Computed values

At the rigid-ion Morse (force field) level, the (100) surface of MgZnO2 in Ama2 (4.9 Å film) shows an E$_{surf}$ of 1.3 J/m2.

According to PET-OMAD-S (machine-learned potential), a (001) slab of Hf$_3$C$_2$N in Immm (film thickness 4.9 Å) has an E$_{surf}$ of 4.2 J/m2.

According to DFT (PBE), the (111) surface of Rh2P in Fm-3m (9.5 Å film) (remark: doubtful: it includes the strain energy of another functional's geometry) has an E$_{surf}$ of 1.5 J/m2.

According to r2SCAN meta-GGA, the (001) surface of monoclinic HfO2 in P21/c (7.9 Å film) (remark: doubtful: it includes the strain energy of another functional's geometry) has an E$_{surf}$ of 1.6 J/m2.